With LDA+U, we obtain for tetragonal UNI (P4/nmm, tetragonal) a highest spin magnetic moment among all atomic sites of 1.997 μB. With HSE06, we obtain for triclinic Ga2MgTe3Se (P1, triclinic) a calculated smallest direct gap of 2.372 eV. Calculations on monoclinic GaNb10Ge (C2/m, monoclinic) with r2SCAN yield an average distance from Ge to its 14 nearest neighbors of 3.006 angstrom and an average distance from Ga to its 14 nearest neighbors of 3.007 angstrom. Calculations on trigonal Pb2Cd2STe3 (P3m1, trigonal) with vdW-DF3-opt1 (remark: doubtful) yield a harmonic mean of the directional hole effective masses of 0.551 m0. Calculations on CuZn2Ga (P4/mmm) with PET-MAD-S 1.6 (machine-learned potential) yield a lowest zone-centre optic mode frequency (negative when imaginary) of 102.8 cm⁻¹. Calculations on orthorhombic AgCuCa (Imma, orthorhombic) with r2SCAN+rVV10 yield a formation energy from the elements of -0.12 eV/atom. Calculations on rhombohedral Zr3Te2Se (R32, rhombohedral) with SevenNet-0 (machine-learned potential) yield a G_Hill of 37.26 GPa, an E_Hill of 99.04 GPa, a maximum phonon frequency at Γ (simulation cell) of 191.0 cm⁻¹, a mixing enthalpy with respect to P-6m2 ZrTe and P-6m2 ZrSe of 23.72 meV/atom, a ν (Hill average) of 0.329 and a longitudinal wave speed cL in a polycrystal of 4.481 km s⁻¹. With PET-OMAD-S (machine-learned potential), we obtain for Sr2PBr (I41/amd) an elastic stiffness c44 of 15.25 GPa, a maximum phonon frequency at Γ (simulation cell) of 247.2 cm⁻¹, a ν (Hill average) of 0.225, a longitudinal wave speed cL in a polycrystal of 3.931 km s⁻¹, a shear sound speed (polycrystalline) of 2.342 km s⁻¹ and a Debye characteristic temperature from elastic data of 248.1 K. With HSE06, we obtain for ZnCd3SSe2Te (Cm) (+2% uniaxial strain along [010]) an a-axis length of 14.24 angstrom, a cell length b of 4.355 angstrom, a c lattice constant of 7.390 angstrom, a volumetric mass density of 5.320 g/cm³, a mean nearest-neighbour distance of 2.558 angstrom and a d_min(Te–first shell) of 2.663 angstrom. With HISS+SOC, we obtain for AlInGa2As3Sb (Amm2) (+4.5% biaxial strain in the (001) plane) an average volume per atom of 26.5 A^3/atom. Calculations on orthorhombic Ag3Sb (Pmmn, orthorhombic) with r2SCAN yield a DOS within ~0.2 eV of EF of 0.188 states/eV per atom. Calculations on trigonal AlSrNaF6 (P312, trigonal) with PET-MAD-S 1.6 (machine-learned potential) yield an incompressibility of 62 GPa. With PBEsol, we obtain for monoclinic GaAl3In2P4Sb2 (Cm, monoclinic) an incompressibility of 64 GPa. Calculations on orthorhombic Ni2Ta (Cmmm, orthorhombic) with r2SCAN (remark: without LO-TO splitting) yield a maximum zone-center phonon frequency (no LO-TO splitting) of 234 cm⁻¹. Calculations on rhombohedral RaLi4Sb2 (R-3m, rhombohedral) (+1% biaxial strain in the (0001) plane) with revTPSS yield a calculated band gap Eg of 0.60 eV. Calculations on cubic PdMoTa2 (Fm-3m, cubic) (on the lattice of Hf2MoPd) with HSE06 yield a DOS within ~0.2 eV of EF of 0.857 states/eV per atom and an average Fermi velocity of 4.130 10⁵ m/s.